β-quartz SiO2; Vashishta (force field); structural energy difference relative to the P6522 form -31.15 meV/atom